According to HSE06-D3(BJ)//r²SCAN+rVV10, the etch step (*N)2(*NH)SiF + HF(g) + HF(g) → (*N)(*NH)SiF2 + *NH + HF(g) (HF breaking the Si-N back bond (to *N), with a second HF as the proton's relay) on β-Si3N4 (0001) slab with 6.0 surface NH2 and 6.0 surface NH per square nanometer (surface area of 1.50 nm² per cell) (remark: not checked against measurements) has a reaction energy (from the separated reactants to the separated products) of 0.20 eV, a reaction energy (from the separated reactants to the separated products, at the best site found) of -0.13 eV and a reaction energy (from the separated reactants to the adsorbed products, before desorption) of -0.12 eV. At the HSE06 level, the Sb_S defect in triclinic Ge4SeS3 [P-1, No. 2] (alloy with ordered site occupancy, 2i crystallographic site with 3 adjacent germanium atoms, 2.44 Å away on average) (remark: this charge state isn't settled) shows a distance from the Sb atom to its nearest neighbour, Se (charge +3) of 2.62 Å, a displacement of the Sb atom from the lattice site (charge +3) of 0.75 Å, a distance from the Sb atom to its nearest neighbour, Se (charge +2) of 2.66 Å and a displacement of the Sb atom from the lattice site (charge +2) of 0.60 Å. At the r2SCAN level, an O atom (bonded to 3 In; 3.26 Å from the defect) at an O vacancy holding one H (charge +1; as H on metal; the missing O was bonded to 4 In; nearest metals In at 2.1 Å, In at 2.1 Å, In at 2.5 Å, In at 2.9 Å and Zn at 3.7 Å) in amorphous phase of In-Ga-Zn-O with 10:1:1 cation stoichiometry (remark: such values missed their lab check; a learned potential made the glass) shows a quadrupole coupling C_Q of ¹⁷O of 4.58 MHz and a field-gradient asymmetry η of 0.31. At the r2SCAN level, a free-standing 1.15 nm diameter [2-1-10] nanowire of Ta2N [P-3m1] (24 atoms per repeat, as Ta16N8) (remark: not checked against measurements; magnetic here, unlike the bulk, perhaps spuriously) shows an excess energy over the bulk crystal (0 K) of 0.897 eV/atom and an excess energy per nominal surface area (0 K) of 3.10 J/m².